When nickel zirconium nitride (Ni2ZrN2) (#164) is calculated with r2SCAN, the density is 7.42 g/cc, the decomposition energy (negative if stable) is 281 meV per atom, the cohesive energy is 5.48 eV/atom and the Fermi-level density of states is 0.32 per eV per atom.
We ran PBE on calcium thallium germanide (Ca5TlGe2) (#140) and found that its density is 3.86 g/cc, its decomposition energy (negative if stable) is 24 meV per atom, its cohesive energy is 2.93 eV/atom and its Fermi-level density of states is 0.73 per eV per atom.
Measurements on Ge2As2Te5 (P-3m1) find a density of 6.3 g/cm³ (trigonal, X-ray density). When Ge2As2Te5 (#164) is calculated with r2SCAN+rVV10, the density is 6.31 g/cc and the cohesive energy is 2.98 eV/atom.
When YAlSiTe (P3m1) is calculated with r2SCAN, the density is 4.31 g/cc, the decomposition energy (negative if stable) is 98 meV per atom and the cohesive energy is 4.44 eV/atom.
When radium copper hydride (RaCuH2) (#140) is calculated with r2SCAN, the density is 7.02 g/cc, the decomposition energy (negative if stable) is 213 meV per atom, the cohesive energy is 2.70 eV/atom and the Fermi-level density of states is 0.30 per eV per atom.
When lanthanum indium antimonide (LaInSb2) (#129) is calculated with r2SCAN, the density is 6.88 g/cc, the decomposition energy (negative if stable) is 193 meV per atom, the cohesive energy is 3.55 eV/atom and the Fermi-level density of states is 0.58 per eV per atom.
We ran r2SCAN on NaZrSe2 (R-3m) and found that its density is 5.01 g/cc, its decomposition energy (negative if stable) is 14 meV per atom, its cohesive energy is 4.49 eV/atom and its Fermi-level density of states is 0.43 per eV per atom.
When thallium lead arsenide (TlPbAs) (#164) is calculated with r2SCAN, the density is 9.34 g/cc, the cohesive energy is 2.59 eV/atom and the Fermi-level density of states is 0.37 per eV per atom.
We ran r2SCAN on strontium calcium lead telluride (SrCaPb2Te4) (#123) and found that its density is 6.22 g/cc, its decomposition energy (negative if stable) is 10 meV per atom and its cohesive energy is 3.56 eV/atom.
We ran r2SCAN on MoAl intermetallic (#123) and found that its density is 6.72 g/cc, its cohesive energy is 4.69 eV/atom and its Fermi-level density of states is 0.606 per eV per atom.
When Cu2ZrSI4 (I4/m) is calculated with r2SCAN+rVV10, the density is 5.39 g/cc, the decomposition energy (negative if stable) is 141 meV per atom and the cohesive energy is 3.52 eV/atom.
We ran r2SCAN on Cu2ZrSeS2 (#51) and found that its density is 5.26 g/cc, its decomposition energy (negative if stable) is 41 meV per atom and its cohesive energy is 4.60 eV/atom.